1. Hf5ZrS3 [R3]: N12 enthalpy of formation -1.01 eV/atom
2. Tl2ZnF4(100) surface [I4/mmm], film thickness 10.3 Å: DFT (LDA) surface energy γ 0.43 J m⁻²